* Cs2CaBr4 (I4/mmm): HSE06 theoretical bandgap energy 5.61 eV